Computed values

[DFT-PBEsol] BaPt2Zn4 (I4/mmm): volume = 17.1 Å³ per atom
[HISS] CaAu2Sn2 (I4/mmm): volume = 24.5 Å³ per atom